Compound	Theory	Remark	Distance to the nearest Ru atom (at its lowest site) [Å]	Height above the clean surface's outermost atom (at its lowest site) [Å]	Bader charge (at its lowest site) [e]	Magnitude of its Hirshfeld spin moment (at its lowest site) [μB]
single Ru adatom on Ru(0001) with 25% of the surface-layer atoms replaced by Pd	r²SCAN+rVV10	the added element's arrangement is assumed	2.35	1.45	-0.04	0.00